PBE gives a 2D slab of PtSnSe4 (uniaxially strained in-plane by +2.4%, normal to a shortest lattice vector, remaining dimensions unchanged) an energy relative to the unstrained cell of 4.903 meV/atom and a uniaxial stress, positive in tension of 1.555 N/m.
r2SCAN gives Co2Pt2SiGe3 in Pm a density of 10.98 g/cm³, a mean distance to the nearest neighbour of 2.350 Å, a lattice constant a of 5.344 Å, a lattice constant b of 3.520 Å, a lattice constant c of 6.063 Å and a β of the conventional cell of 90.55 °.
PBE predicts that zinc-blende CdS in F-43m (-0.5% biaxial strain in the (001) plane) has a lowest optical phonon at the zone centre (negative if imaginary) of 218.4 cm⁻¹.
PBE predicts that GaIn2SbAs2 in Imm2 has a formation energy of -0.23 eV per atom.
revTPSS predicts that AlTa in Cmmm (in the unit cell of WAl) has a density of states within about 0.2 eV of the Fermi level of 0.434 states/eV per atom and a mean Fermi velocity of 6.033 10⁵ m/s.
r2SCAN predicts that Zn3MgO4 in Cc has a lattice constant a of 10.38 Å, a lattice constant b of 6.490 Å, a lattice constant c of 5.632 Å, a density of 4.981 g/cm³, a mean distance to the nearest neighbour of 1.968 Å and a β of the conventional cell of 90.01 °.
PBE predicts that HfSiO4 in Cmmm (biaxially strained by -2% in the (001) plane) has a lowest optical phonon at the zone centre (negative if imaginary) of 126.6 cm⁻¹.
PBEsol predicts that a 2D slab of PtSn2ZrSe8 (ε_biax = +0.75% in plane) has an energy relative to the unstrained cell of 0.843 meV/atom and a mean in-plane stress, positive in tension of 0.532 N/m.